Computed values

[DFT-r2SCAN] monoclinic HfO2 (P21/c), Mg on Hf's site next to S on O's site, charge +2, on the O site with 3 Hf at 2.04 to 2.14 Å (remark: such values missed their lab check, which had only other elements; the frozen core may make Hf's shifts 10 to 20% too large): initial-state Hf 4f binding-energy shift from the perfect crystal (one atom 3.2 Å from the defect's centre) = 0.55 eV, initial-state Hf 4f binding-energy shift from the perfect crystal (one atom 3.6 Å from the defect's centre, the lower in value of 2 sorts there) = 0.28 eV, initial-state Hf 4f binding-energy shift from the perfect crystal (one atom 3.6 Å from the defect's centre, the higher in value of 2 sorts there) = 0.68 eV